Simulation summary

triclinic SnPtS2SeTe (space group P1)
functional: vdW-DF3-opt1
remark: doubtful: it includes the strain energy of another functional's geometry
formation energy referenced to the Pm phases of Pt2S2SeTe and Sn2S2SeTe: -9.422 meV atom⁻¹